DFT results

HfZrTi2Ta4Ge4 in #38 (at 8 gigapascals) was studied in r²SCAN, where its N(E) within ~0.4 eV of E_F equals 0.490 states/eV per atom.
CaBO3 in #1 was studied in r²SCAN (remark: without LO-TO splitting), where its maximum zone-center phonon frequency (no LO-TO splitting) equals 1447 cm-1.
Sr2SeI2 in P-3m1 was studied in rVV10, where its C13 equals 13.38 GPa, its C33 equals 29.47 GPa, its C44 equals 8.58 GPa and its Poisson's ratio (Voigt–Reuss–Hill average) equals 0.285.
Rb2NaInCl6 in #225 was studied in revTPSS, where its calculated smallest direct gap equals 3.389 eV.
MgMn3STe3 in #5 was studied in PET-OMat-S (machine-learned potential) (remark: doubtful), where its bulk modulus K equals 41 GPa.
ZrMo2O8 in #12 (shear strain of +3.38% between the [100] and [010] directions) was studied in rVV10 (remark: without LO-TO splitting), where its maximum zone-center phonon frequency (no LO-TO splitting) equals 955 cm-1.
Within HSE06, K3HF2 in #71 is found to have an electron effective mass of 0.99 m_0.
Nb6GePt in #200 was studied in HSE06 (remark: doubtful: the average over energy may be far from the value at the Fermi level itself, and can even change the other way), where its N(E) within ~0.2 eV of E_F equals 1.257 states/eV per atom.
HfTiTaSn in P4mm was studied in r²SCAN, where its electron-phonon resistivity at 300 K equals 33 μΩ-cm.
Cs2Pb2STe2 in #12 was studied in vdW-DF3-opt2, where its atomic volume equals 43 Å³ per atom.
Within r2SCAN+SOC, Si4GeSn3 in #25 is found to have an atomic volume of 25 Å³ per atom.
DyAu3Ga2 in #191 was studied in r²SCAN, where its largest atomic spin magnetic moment equals 4.518 Bohr magnetons.